Simulation summary

The reaction Mo(cht)(CO)2* + H2 → MoH(CO)2(cht·H)* on a-HfO2 (6.7 OH nm⁻²) bearing Mo(cht)(CO)2* from Mo(cht)(CO)3 → Mo(cht)(CO)2* + CO (surface cell area 1.19 nm²) was studied in HSE06-D3(BJ)//r2SCAN+rVV10 (remark: not checked against measurements; a barrierless path may exist; a lower path may exist; one patch of a glass that a learned potential made; the precursor's own reaction is doubtful; the reference surface relaxed to a lower form; the saddle may be that of another motion; the surface rearranged as it relaxed), where its activation barrier from the adsorbed state equals 1.54 eV and its ΔETS (vs. separated reactants) equals 1.41 eV.
Within HSE06-D3(BJ)//r2SCAN+rVV10, the reaction O-H* + RuCp2 → O-Ru(C5H5)* + CpH (RuCp2 = bis(cyclopentadienyl)ruthenium) on amorphous MoO3 with 4.1 OH per nm² (a model of molybdenum's native oxide) (1.46 nm² cell) (remark: r2SCAN+rVV10 missed its lab check on barriers; a structure isn't fully relaxed; an electron probably moves on adsorption; from a constrained structure, not a true saddle; its electronic state is in doubt; one patch of a glass that a learned potential made; the adsorbed molecule is an ion) is found to have an activation barrier from the adsorbed state of 3.07 eV.